First-principles data

Ag7Cu2 [P-3m1, no. 164], (10-10) slab, 9.8-Å-thick slab by EAM (force field) => surface energy 0.96 J/m2
ordered RuGe0.5Si0.5 [Fm-3m, no. 225], (110) slab, 6.3-Å-thick slab by HSEsol (remark: doubtful: it includes the strain energy of another functional's geometry) => surface energy 1.97 J/m2
AgCu2 [I4/mmm, no. 139], (110) slab, 3.8-Å-thick slab by r²SCAN => surface energy 1.33 J/m2
SrNbO3 [R-3c, no. 167], (11-20) slab, 5.7-Å-thick slab by PBEsol => surface energy 1.33 J/m2
ordered SrNi2Ge0.5Si0.5 [P-3m1, no. 164], (10-10) slab, 10.5-Å-thick slab by WC (remark: doubtful: it includes the strain energy of another functional's geometry) => surface energy 1.77 J/m2
TiAs [P2_13, no. 198], (001) slab, 7.5-Å-thick slab by PBEsol => surface energy 0.87 J/m2
Ca2CdAs2 [Cmc21], (110) surface, 12.4 Å film by SevenNet-l3i5 (machine-learned potential) => surface energy 0.76 J/m2
IrAl3 [Pnma], (110) surface, 7.8 Å film by PBEsol => surface energy 1.60 J/m2
Ti5WZn2 [I4/mmm, no. 139], (100) slab, 6.8-Å-thick slab by r2SCAN+SOC (remark: doubtful: it includes the strain energy of another functional's geometry) => surface energy 2.11 J/m2
VPd2Au [R3m], (11-20) surface, 8.3 Å film by HSE06 (remark: doubtful: it includes the strain energy of another functional's geometry) => surface energy 1.36 J/m2
ordered CoGe0.2Si0.8 [P4/m, no. 83], (110) slab, 13.6-Å-thick slab by PBEsol => surface energy 1.27 J/m2
ordered Sr0.5Ca1.5Zn [P4mm, no. 99], (110) slab, 5.3-Å-thick slab by HISS (remark: doubtful: it includes the strain energy of another functional's geometry) => surface energy 0.50 J/m2
MgZnSi2O6 [C2/c], (001) surface, 9.9 Å film by MACE-MPA-0 (machine-learned potential) => surface energy 1.19 J/m2
SrZrPI [R3m, no. 160], (11-20) slab, 6.0-Å-thick slab by PBEsol => surface energy 0.68 J/m2
SrMg2PtGe [I4mm, no. 107], (100) slab, 6.6-Å-thick slab by HSE06 (remark: doubtful: it includes the strain energy of another functional's geometry) => surface energy 1.02 J/m2
Nb2VMo [Fm-3m], (110) surface, 6.7 Å film by HSE06 (remark: doubtful: it includes the strain energy of another functional's geometry) => surface energy 2.66 J/m2